At the PBEsol level, an isolated Ru adatom on Ta(110) (remark: the same calculation in r2SCAN+rVV10 missed its lab check on metal adatoms) shows an Ead, free-atom reference (negative for exothermic adsorption) of -7.766 eV. According to PBEsol, the Cu monomer on Mo(110) with a quarter of the first-layer atoms replaced by Au (remark: the same calculation in r2SCAN+rVV10 missed its lab check on metal adatoms; the added element's arrangement is assumed) has an Ead, free-atom reference (negative for exothermic adsorption) of -3.737 eV. At the PBEsol level, an isolated Ni adatom on Ag(111) (remark: the same calculation in r2SCAN+rVV10 missed its lab check on metal adatoms) shows an Ead, free-atom reference (negative for exothermic adsorption) of -3.066 eV. According to r²SCAN+rVV10, a lone Mn adatom on H/Si(111) with every first-layer Si atom bearing one H (remark: this method missed its lab check on metal adatoms; the adatom is metastable, as it's lower once it enters or rearranges the surface) has an Ead, free-atom reference (negative for exothermic adsorption) of -0.774 eV. At the RPBE level, a single Ru adatom on one pseudomorphic layer of Nb grown on W(110) (remark: the same calculation in r2SCAN+rVV10 missed its lab check on metal adatoms; the added element's arrangement is assumed) shows an Ead, free-atom reference (negative for exothermic adsorption) of -5.862 eV. According to PBEsol, a single Cl adatom on monolayer MoS2 (remark: not checked against measurements) has an Ead, free-atom reference (negative for exothermic adsorption) of -1.025 eV. At the r²SCAN+rVV10 level, a single Cu adatom on Ir(111) under 1.5% of biaxial tension (remark: this method missed its lab check on metal adatoms; the program warned about an electronic state) shows an Ead, free-atom reference (negative for exothermic adsorption) of -3.701 eV. According to PBEsol, a single Cu adatom on 1.5% biaxially tensile-strained Ru(0001) (remark: the same calculation in r2SCAN+rVV10 missed its lab check on metal adatoms) has an Ead, free-atom reference (negative for exothermic adsorption) of -3.651 eV. According to PBEsol, a single Mo adatom on Cu(100) with Ir in a quarter of its top layer (remark: the same calculation in r2SCAN+rVV10 missed its lab check on metal adatoms; the adatom is metastable, as it's lower once it enters or rearranges the surface; functionals disagree on its spin; the added element's arrangement is assumed) has an Ead, free-atom reference (negative for exothermic adsorption) of -4.592 eV. At the r²SCAN+rVV10 level, a single Ru adatom on Co(0001) with Ni in a quarter of its top layer (remark: this method missed its lab check on metal adatoms; the added element's arrangement is assumed) shows an Ead, free-atom reference (negative for exothermic adsorption) of -4.765 eV. At the r²SCAN+rVV10 level, a single Rh adatom on 0.25 ML Cl/Rh(111) (remark: this method missed its lab check on metal adatoms; the slab's magnetism may be an artefact; the added element's arrangement is assumed) shows an Ead, free-atom reference (negative for exothermic adsorption) of -4.370 eV.